DFT results

RuCuAl4 (Cmmm), +2% biaxial strain in the (100) plane, other dimensions held by LDA => average DOS within approximately ±0.2 eV of the Fermi level 0.319 states/eV per atom, avg. in-plane stress (+ = tension) 6.059 GPa
InGaS$_{3}$ (R32) by PBEsol => cell length a 6.364 Å, c lattice constant 17.04 Å, mass per unit volume 4.679 g/cm^3, mean nearest-neighbour distance 2.474 Å